DFT results

1. solid Y(C15H26NSi)(C4H14NSi2)2 (C15H26NSi has SMILES Cc1c(C)c(C)[c-]([Si](C)(C)N2CCCC2)c1C, C4H14NSi2 has SMILES C[SiH](C)[N-][SiH](C)C), molecular crystal, space group P21/c, 4 formula units per primitive cell: PBE0-D4//rev-vdW-DF2 (remark: the same calculation in rev-vdW-DF2 missed its lab check on differences between like compounds) energy of sublimation in the static-lattice approximation 144.3 kJ/mol, approximate solid-to-gas enthalpy change at 298 K (static energy change − 2RT) 139.3 kJ/mol, D4 vdW part of the vibrationless sublimation energy 168.2 kJ/mol
2. In-As bond breaking by acid hydrolysis (H3O⁺, aqueous) in the In(OH)2(H2O)-AsH2 cluster model of InAs, 3 further explicit waters, etchant at 1 mol/L, hydrolysis: r²SCAN-D4/SMD//B3LYP-D4 (remark: this method missed its lab check; includes the metal's uptake of water; the metal may hold too few waters) free energy of transition state TS1 above the separated reactants, transfer of 3 H, 25 °C 43.1 kJ/mol, G_INT − ΣG(isolated reactants) at 25 °C for the intact-bond intermediate with nothing new on the metal apart from water -5.0 kJ/mol, G(TS2) − G(separated reactants) for the In–As bond-breaking step at 25 °C 17.4 kJ/mol, Gibbs free energy change from the separated reactants to the product complex at 25 °C 2.8 kJ/mol
3. reaction of adsorbed SiH4 with adsorbed F to give adsorbed SiH3 and adsorbed HF on Ir(211) pre-covered with 12.8 F atoms per nm², 1.09 nm² cell: harmonic transition-state theory on RPBE//rev-vdW-DF2 (remark: the layer rearranges into a higher form than its reference, and a lower one may exist; a pose with a barely broken bond is lower; an adsorbed state may be short-lived; it may split as it lands) log10(kf/s⁻¹) at 200 °C, per site at unit coverages 4.2, log10(kf/s⁻¹) at 300 °C, per site at unit coverages 5.8, log10(kf/s⁻¹) at 400 °C, per site at unit coverages 6.9
4. beta-gallium oxide in C2/m, zinc incorporated on the gallium sublattice next to germanium incorporated on the gallium sublattice, charge +1, spin 1/2, on the Ga site with 4 O at a mean 1.84 Å and the Ga site with 4 O at a mean 1.84 Å, about C1 symmetry, nucleus: Zn with 4 O at 1.87 to 2.01 Å, part of the defect, 2.01 Å from the atom with the most spin: HSE06 (remark: the isotropic part lacks core polarization) isotropic hyperfine coupling constant of ⁶⁷Zn -12.4 MHz, b(⁶⁷Zn) (hyperfine convention A∥ = a + 2b) -1.30 MHz
5. SiO2 layer on the (001) surface of silicon, O atom (bonded to 1 P at 1.64 Å and 1 Si at 1.64 Å with an angle of 152°; bonded to the added P; 0.7 Å into the Si from the interface) at a Si dangling bond (backed by two Si and one O) with P in place of the Si (charge 0; 1.1 Å into the Si from the interface) in a stack: r²SCAN ΔSCF on HSE06 geometries (remark: atoms' shifts narrowly missed their lab check; one small model of the interface) O 1s CLS vs. the same atom with the defect absent 0.19 eV
6. rhombohedral yttrium oxyfluoride in R-3m, erbium incorporated on the yttrium sublattice: DD-RSH-CAM (remark: the carriers may be the host's own; a charge may not be stable; the host's gap may be too wide; 4f levels left out) (0/-) acceptor level above the valence band 7.60 eV, (0/-) acceptor level below the conduction band 0.92 eV
7. α-alumina, zirconium incorporated on the aluminum sublattice next to gallium incorporated on the aluminum sublattice, charge -1, atom: Ga with 3 O at 1.92 Å, part of the defect: PBEsol ΔSCF on r²SCAN geometries (remark: such values missed their lab check, which had only other elements) Ga 2p core-level binding energy shift relative to substitutional Ga on the Al site in charge state 0 -2.02 eV
8. Ru(0001) with no preadsorbed species, band of the rock of CH3 bonded to Al (the lower in wavenumber of 2 such; one mode per cell) at the reacting site after the step AlMe2(OiPr) → AlMe(OiPr)* + Me*, 1.0 nm² cell: r²SCAN+rVV10 (remark: such values missed their lab check in r2SCAN+rVV10; the product may have lower forms) harmonic wavenumber 603 cm-1, harmonic frequency with H replaced by D 462 cm-1